Q: What does r²SCAN with HSE06 band edges give for diamond(110) with an IrSn overlayer (remark: this method failed its lab check)?
A: The φ<sub>Bn</sub> is 4.72 eV and the φ<sub>Bp</sub> is 0.58 eV.

Q: What does r²SCAN with HSE06 band edges give for BeTe(110) with an Ag overlayer (remark: this method failed a lab check: a barrier's change between two contacts on one III–V crystal; this method failed a lab check: a barrier's change between two nitrides or other such compounds on Si or Ge)?
A: The φ<sub>Bn</sub> is 1.88 eV and the φ<sub>Bp</sub> is 0.53 eV.